Computed values

Crystal; Space group; Method; Remark; Mixing energy relative to KTl2F7 and KIn2F7 in the Cmmm structure [meV/atom]
InTlKF7; Amm2; LDA; doubtful: it includes the strain energy of another functional's geometry; 4.402